r²SCAN gives SrAl(PO4)2 (P-3m1) a Curie point of 90 K, a spin-wave stiffness coefficient of 509 meV Å² and a magnetic exchange stiffness (A_ex) of 1.3 pJ/m.

r²SCAN gives Nb4FeNi (P4/mcc) a Curie point of 337 K, a magnon bandwidth W of 438 meV, a spin-wave stiffness coefficient of 1040 meV Å² and a magnetic exchange stiffness (A_ex) of 4.2 pJ/m.